First-principles data

Task: estimate the ωB97M-V//ωB97X-D3(BJ) result for the gas-phase ion-pair formation e⁻ + AlH2(NEtMe) → AlH2⁻ + NEtMe⁺ (rearranged) + e⁻ (remark: not checked against measurements).
Answer: 0 K thermochemical threshold energy 8.16 eV

Q: What does B2GP-PLYP-D3(BJ)//ωB97X-D3(BJ) give for the reaction Ir(SiH₃)(CO)₃(g) + e⁻ → Ir(SiH₃)(CO)₂⁻(g) + CO⁺(g) + e⁻ (remark: not checked against measurements)?
A: The 0 K thermochemical threshold energy is 13.93 eV.

Q: What does B2GP-PLYP-D3(BJ)//ωB97X-D3(BJ) give for the gas-phase electron-impact dissociative ionization MoCl₃(NH₂) + e⁻ → NH₂⁺ + MoCl₃ + 2e⁻ (remark: not checked against measurements)?
A: The 0 K thermochemical threshold energy is 14.23 eV.

Task: estimate the B2GP-PLYP-D3(BJ)//ωB97X-D3(BJ) result for the gas-phase dissociative ionization e⁻ + TiH2F → TiHF⁺ + H + 2 e⁻ (remark: not checked against measurements).
Answer: 0 K thermochemical threshold energy 10.26 eV

Task: estimate the B2GP-PLYP-D3(BJ)//ωB97X-D3(BJ) result for the gas-phase reaction e + SnH₃F → SnH₂F + H⁺ + 2e (remark: not checked against measurements).
Answer: 0 K thermochemical threshold energy 16.69 eV

Task: estimate the ωB97M-V//ωB97X-D3(BJ) result for the gas-phase dissociative electron attachment e⁻ + GaH2Me → GaHMe + H⁻ (remark: not checked against measurements).
Answer: 0 K thermochemical threshold energy 2.65 eV

Task: estimate the CCSD(T)//ωB97X-D3(BJ) result for the reaction AlHFCl(g) + e⁻ → AlHCl(g) + F⁻(g) (remark: not checked against measurements).
Answer: 0 K thermochemical threshold energy 3.44 eV

Q: What does PBE0-D3(BJ)//ωB97X-D3(BJ) give for the gas-phase dissociative ionization e⁻ + Ge(allyl)Cl3 → Ge(allyl)Cl2 + Cl⁺ + 2 e⁻ (remark: not checked against measurements)?
A: The 0 K thermochemical threshold energy is 16.86 eV.

Q: What does ωB97M-V//ωB97X-D3(BJ) give for the gas-phase dissociative ionization e⁻ + SiH(OEt)2 → Si(OEt)2 + H⁺ + 2 e⁻ (remark: not checked against measurements)?
A: The 0 K thermochemical threshold energy is 15.01 eV.

Q: What does r2SCAN-D4//ωB97X-D3(BJ) give for electron-attachment-induced CF₃ loss from gas-phase C₆F₁₂O giving CF₃CFC(O)CF₂CF₃⁻ (parent molecule: perfluoro(2-methyl-3-pentanone)) (remark: not checked against measurements)?
A: The 0 K thermochemical threshold energy is -0.24 eV.

Task: estimate the r2SCAN-D4//ωB97X-D3(BJ) result for the gas-phase dissociative electron attachment e⁻ + SeOBr → SeO⁻ + Br (remark: not checked against measurements).
Answer: 0 K thermochemical threshold energy 0.63 eV

Task: estimate the B2GP-PLYP-D3(BJ)//ωB97X-D3(BJ) result for dissociative electron attachment to gas-phase Zr(OH)₃ forming OH⁻ and Zr(OH)₂ (remark: not checked against measurements; a ground state's spin is unsure).
Answer: 0 K thermochemical threshold energy 4.01 eV